Calculations on a surface Ru atom (bonded to H, 6 Al and 4 Ru; 0.1 Å above the adsorbate-free surface's top heavy atom; one of 2 alike) beside intact adsorbed SiMe3(NHSiMe3) on clean RuAl(110) (at a coverage of 1.00/nm²) with PBEsol ΔSCF on r2SCAN+rVV10 geometries (remark: its lab check passed, but had no case like this; at best metastable, as a reacted form is lower) yield a core-level Ru 3d5/2 binding-energy shift (relative to the substrate's own line) of -0.05 eV.